First-principles data

Compound & System & Functional & Remark & Result \\
\hline
thermal ALD of Rh on Rh(111) from Rh(CH2CHCH2)3, then O2, then H2 & doses: 10 Pa for 2 s then 100 Pa for 10 s then 100 Pa for 10 s, with 5 s purges & a mean-field microkinetic model on optB88-vdW//rev-vdW-DF2 (worse than guessing on published processes) & this model missed its lab check; depends on steps whose barriers are unknown; the model has no sink for the precursor's carbon, so any that stays limits growth & lowest temperature of the ALD window (scanned from 50 to 400 °C) 100 °C \\
thermal ALD of ruthenium films on Ru(10-11) from RuO$_{4}$, with HCOOH as the second reactant & doses: 10 Pa for 2 s then 100 Pa for 10 s, with 5 s purges & a mean-field microkinetic model on optB88-vdW//rev-vdW-DF2 (worse than guessing on published processes) & this model missed its lab check & lowest temperature of the ALD window (scanned from 50 to 400 °C) 250 °C; highest temperature of the ALD window (scanned from 50 to 400 °C) 400 °C \\
thermal (plasma-free) ALD of Ir on Ir(211), Ir(acac)(CO)$_{2}$ + NH$_{3}$ chemistry & doses: 10 Pa for 2 s then 100 Pa for 10 s, with 5 s purges, acac: acetylacetonate & a mean-field microkinetic model on rev-vdW-DF2 (worse than guessing on published processes) & this model missed its lab check; every site acts as a step edge in the model; the precursor already loosens a ligand as it lands; the model has no sink for the precursor's carbon, so any that stays limits growth; rests on which adsorbates are assumed to crowd each other; the precursor may go on decomposing, so the real window may end far lower; the film may be impure & lowest temperature of the ALD window (scanned from 50 to 400 °C) 275 °C \\
thermal ALD of molybdenum films on Mo(110) from MoBr$_{4}$, with Si$_{2}$H$_{6}$ as the second reactant & doses: 10 Pa for 2 s then 100 Pa for 10 s, with 5 s purges & a mean-field microkinetic model on optB88-vdW//rev-vdW-DF2 (worse than guessing on published processes) & this model missed its lab check & lowest temperature of the ALD window (scanned from 50 to 400 °C) 250 °C; highest temperature of the ALD window (scanned from 50 to 400 °C) 400 °C \\